Computed values

B3LYP-D4/C-PCM with no outer waters gives [RuOF₄(H₂O)] in water (oct., spin mult. 3) a minimum ruthenium-to-fluorine bond distance of 1.848 angstrom, a longest Ru–F bond length of 1.892 angstrom, a Ru–oxo bond length of 1.667 angstrom and a d(Ru–OH2) of 2.212 angstrom.
HISS predicts that a vacancy of In next to a vacancy of O in InGaZnO4 (space group P2/m) (with its cations ordered, on the In site with 6 O neighbours at a mean 2.19 Å and the O site with 3 In + 1 Zn neighbours at a mean 2.12 Å, net spin 2 μB at charge +1 and 1 μB at charge 0) (remark: one charge is never the lowest (negative U); this method missed its lab check) has a (0/1+) donor level above the valence band of 1.00 eV and a (0/1+) donor level below the conduction band of 3.04 eV.
rev-vdW-DF2 gives the reaction Pt(MeCp)(CH3)* → Pt(CH3)* + (MeCp)* on Si-terminated PtSi(011) (axes b < a < c) (remark: this method missed its lab check; the saddle has no imaginary mode on a rigid slab) a reaction barrier measured from the adsorbed reactant of 0.15 eV.
DFT (PBEsol) gives the band of the Si-O stretch of OH bonded to Hf and Si (mixed with the motion of the slab's own bonds; one mode per cell) at the reacting site after the step O-HfCl3* + H2S → O-HfCl2(SH)* + HCl (earlier: HfCl4 binds at O-H and loses Cl as HCl) on α-cristobalite SiO2(101) with 4.9 single silanols per nm² (1.6 nm² cell) (remark: not checked against measurements; the product may have lower forms) an IR band intensity per simulation cell (electric field along the surface normal) of 51 km/mol.
hybrid DFT (HSE06) gives Al on Hf's site in a stack of monoclinic HfO2(001) between Ti3AlC(001) electrodes (2.8 Å from the electrode's outer plane at interface 1, at a site bonded to 6 O, 7.5×10¹³ per cm²) (remark: one site in one model; run without spin) a defect-induced gain in Bader electrons of the electrode of -0.11 and a Bader charge on Al of 2.57 e.
ωB97M-V//r2SCAN+rVV10 gives the reaction Ga* + F* + CH4(g) → Ga(CH3)* + HF(g) at a top Ga atom (originally bonded to 5 F) on GaF₃(01-12), fivefold site (2.01 nm² supercell) (remark: not checked against measurements; a state may be metastable) a reaction energy for uptake of the ligand of 1.49 eV.
PBEsol on rescaled r2SCAN geometries gives an isolated [001] wire in vacuum, 0.55 nm in diameter, of orthorhombic TiSi (space group Pnma) (8 atoms/cell, cell formula Ti₄Si₄) (remark: not checked against measurements; the density wasn't fully converged) an E − E_bulk per atom at 0 K of 1.457 eV/atom and an excess energy per unit nominal surface area at 0 K of 2.19 J/m^2.
r2SCAN-D4//PBE0-D3(BJ) predicts that the gas-phase reaction Ni(CO)3(NH3) → Ni(CO)2(NH3) + CO (remark: this method missed its lab check) has a DH_298 (bond dissociation enthalpy) of 136.6 kJ mol⁻¹.
r2SCAN+rVV10//rev-vdW-DF2 predicts that O_ad on acac/Ru(0001) with an acac areal density of 1.9 nm⁻² (1.59 nm² cell, acac: acetylacetonate) (remark: the same calculation in rev-vdW-DF2 missed its lab check on clean surfaces; the clean surface's cell may differ in width) has a weakening of adsorption relative to the clean surface (positive if weaker) of 0.20 eV.
DD-PBE0 on HSE06 geometries gives interstitial Mo in monoclinic HfO2 (space group P21/c) (charge +1, spin 1/2, about C1 symmetry, nucleus: Hf with 7 O at 2.10 to 2.26 Å, 2.85 Å from the atom with the most spin) an integrated spin magnetization in the atom's Voronoi volume of 0.006 electrons.
r2SCAN+rVV10//rev-vdW-DF2 gives the dissociation of adsorbed Al(CH₃)₂F into adsorbed Al(CH₃)₂ and F on Mo(110) (remark: the same calculation in rev-vdW-DF2 missed its lab check) an apparent activation barrier, referenced to the gas-phase reactant of -1.51 eV.
ωB97M-V//ωB97X-D3(BJ) gives the reaction of MoO₂Br₂ with CH₃OH to form MoO₂(CH₃O)Br and HBr in the gas phase an Eckart tunnelling correction κ for the highest-energy TS at 100 °C of 1.3, an Eckart tunnelling correction κ for the highest-energy TS at 200 °C of 1.2, an Eckart tunnelling correction κ for the highest-energy TS at 300 °C of 1.1 and an Eckart tunnelling correction κ for the highest-energy TS at 400 °C of 1.1.
ωB97M-V//ωB97X-D3(BJ) predicts that the gas-phase ion-pair formation e⁻ + Ir(iPr-amd)(CO) → Ir(iPr-amd)⁻ (rearranged) + CO⁺ + e⁻ (iPr-amd: N,N'-diisopropylacetamidinato) (remark: not checked against measurements; includes a large, rough spin-orbit shift; a ground state's spin is unsure) has a thermodynamic threshold energy at 0 K of 16.45 eV.
ωB97M-V/SMD//B3LYP-D4 with no outer waters predicts that the aqueous [Ce(C₅H₇O₂)(H₂O)₇]²⁺ ion (tricapped trigonal prismatic, doublet, ligand bound by 2 carbonyl O; ligand, in any protonation state: acetylacetonate) has a lowest Wiberg bond order from Ce to the ligand's carbonyl O of 0.42, a highest Wiberg bond order from Ce to the ligand's carbonyl O of 0.46, a smallest Wiberg bond order among the Ce–OH2 bonds of 0.26 and a largest Wiberg index between cerium and any aqua ligand of 0.28.
HISS predicts that substitutional Cl on the O site in amorphous In-Zn-O (In:Zn = 1:1) (site: O, original bonds: O–In 2.08 Å, O–In 2.12 Å, O–In 2.15 Å) (remark: a learned potential made the glass; not checked against measurements; one site in one model; may include the glass's own relaxation; includes a lasting rearrangement of the glass) has a (1-/1+) transition level below the conduction band of -0.33 eV.
PBE0-D3(BJ)/SMD//B3LYP-D4 predicts that attack by HF₂⁻(aq) on the SiON model cluster Si(NHSiH₃)(OSiH₃)(OH)-NHSiH₃ with rupture of the Si–N bond (3 extra explicit H2O, [etchant] = 1 M, associative pathway) (remark: this method missed its lab check) has a free energy of the pre-reaction complex with respect to the isolated reactants at 25 °C of 16.9 kJ mol⁻¹, a Gibbs free energy of the first transition state (Si-F bond formation) relative to the separated reactants at 25 °C of 50.1 kJ mol⁻¹, a ΔG for forming the first intermediate, an adduct, from the separate reactants at 25 °C of 28.5 kJ mol⁻¹, a free energy at 25 °C of the second activated complex (2 hydrogen transfers) relative to the sum of the individual reactant free energies of 40.8 kJ mol⁻¹, a ΔG(separated reactants → adduct Int2) at 25 °C of 13.3 kJ mol⁻¹ and a G(INT3, adduct) − G(separated reactants) at 25 °C of 14.1 kJ mol⁻¹.
DFT (r2SCAN) gives interstitial N in monoclinic ZrO2 (space group P21/c) (charge +3) a net atomic charge from Bader analysis for one O atom 4.2 Å from the center of the defect of -1.33 e and a net atomic charge from Bader analysis for one O atom 4.4 Å from the center of the defect of -1.32 e.
HSE06 on r2SCAN+rVV10 geometries predicts that polar o-ZrO₂ with 6.25% of the cations replaced by Ce (polar-phase (111) in-plane lattice, ε∥ = +2%, this phase in its lowest-energy epitaxial orientation, single quasirandom Zr₃₀Ce₂O₆₄ supercell) (remark: not checked against measurements) has a ΔE relative to the polar Pca2_1 film of 0.0 meV per formula unit.
DFT (PBEsol) gives Mg-doped tetragonal (P42/nmc) ZrO₂ with Mg on 3.12% of cation sites and compensating vacancies on 1.56% of O sites (polar-phase (111) in-plane lattice, ε∥ = 0%, this phase in its lowest-energy epitaxial orientation, single quasirandom Zr₃₁MgO₆₃ supercell) (remark: the same calculation in r2SCAN+rVV10 missed its lab check) a one third of the trace of the static dielectric tensor at fixed strain of 49.4, an out-of-plane static permittivity at fixed strain, fourfold axis about 55° from the film normal of 47.7, a lowest principal low-frequency permittivity at constant strain, electronic plus ionic of 20.4, an intermediate principal value of the clamped static dielectric tensor of 63.2 and a maximum principal static dielectric constant, strain-clamped of 64.5.
harmonic transition-state theory on optB88-vdW//rev-vdW-DF2 predicts that loss of one H atom from adsorbed AlH(CH₃)Br to the surface, forming Al(CH₃)Br* and H*, on Al-terminated Al₃Ta(110) (remark: the same calculation in rev-vdW-DF2 missed its lab check on barriers) has a 200 °C forward rate constant, log10(k/s⁻¹) of 6.7, a 300 °C forward rate constant, log10(k/s⁻¹) of 8.0, a 400 °C forward rate constant, log10(k/s⁻¹) of 8.9 and a log10 γ at 300 °C, γ = reaction probability per gas-surface collision of 0.0.
RPBE + a Boltzmann size-effect model predicts that hexagonal LuIr₃B₂ (space group P6/mmm) ((10-11) surface orientation, in-plane transport direction orthogonal to [-12-10], no grain boundaries, purely diffuse surface scattering) (remark: not checked against measurements; its bulk resistivity comes from a calculation that missed its lab check; the phonons aren't converged; the lattice has imaginary phonons at 295 K in one or more functionals) has a ρ(295 K) of a square wire, w = h = 5 nm of 147 uOhm cm, a ρ(295 K) of a square wire, w = h = 10 nm of 117 uOhm cm and a ρ(295 K) of a square wire, w = h = 20 nm of 102 uOhm cm.
ωB97M-V/SMD//B3LYP-D4 predicts that the scission of the germanium–oxygen bond in Ge(OH)₃-OSiH₃ (a molecular model for the oxide of SiGe) by H₂SO₄ in water (3 additional explicit water molecules, 1 M preassociated etchant, alternative associative pathway, not the lowest path found) (remark: this method missed its lab check; rough, as a constrained structure stands in for a saddle) has a Gibbs free energy of activation ΔG‡ at 25 °C for the greatest climb from the reactants or any previously reached minimum of 41.4 kJ mol⁻¹.
optB88-vdW//rev-vdW-DF2 gives NH₂NH(ads) → NH₂(ads) + NH(ads) on W(110) (remark: the same calculation in rev-vdW-DF2 missed its lab check) a reaction barrier measured from the adsorbed reactant of 0.35 eV.
rev-vdW-DF2//r2SCAN+rVV10 predicts that the etch step *ReF3 + *F → ReF4(g) (the Re is an adatom, and takes F from the terrace) on Re(0001) with 3.8 F per nm² on its terrace (1.05 nm² cell) (remark: not checked against measurements; the open-shell product is less sure) has a ΔE_rxn (to separated products) of 4.05 eV and an E_des of the product from its lowest-energy adsorbed state found of 3.84 eV.